Calculated properties

We ran PBEsol on HSE06 geometries on Mo on Ti's site in rutile TiO2 [P42/mnm] (charge 0, spin 1, about C2h symmetry) and found that its summed spin population Σρ(Mo) is 1.19 electrons, its summed spin population Σρ(O) is 0.28 electrons and its summed spin population Σρ(Ti) is 0.53 electrons.